First-principles data

formula	symmetry	system	functional	lowest zone-center optical phonon frequency (negative if imaginary) [1/cm]
MgSnZn2O4	P-42m, no. 111	external pressure of 8 GPa	DFT-PBE	87.62
InCu7O4	C2/m, no. 12	-	DFT-PBEsol	32.98
Be2Zn3S3Se2	R3m, no. 160	-	DFT-PBEsol	47.95
Li2InSn	Fm-3m, no. 225	-	DFT-PBEsol	80.21
ordered Hg0.5Zn0.5S	P63mc, no. 186	-	PET-OMAD-S (machine-learned potential)	26.08
HgZnTe2	P3m1	+1.5% uniaxial strain along [0001], other dimensions held	PET-OMat-S (machine-learned potential)	29.60
Mg2AsCl	P3m1, no. 156	biaxially strained by -2.4% in the (0001) plane	PBE+D3(BJ)	96.24
TiTa2Al9	Fmmm, no. 69	-	PET-OMat-S (machine-learned potential)	82.09
LaAgO2	R-3m	-1% uniaxial strain along [0001]	DFT-PBEsol	86.94
Ag5CuIn2	Pm, no. 6	-	PET-MAD-S 1.6 (machine-learned potential)	69.77
K2AuF5	Cmcm, no. 63	-	SevenNet-l3i5+D3(BJ) (machine-learned potential)	19.94
NiCu2Zn	P4/mmm, no. 123	-3% uniaxial deformation along [001]	PET-OMAD-S (machine-learned potential)	167.8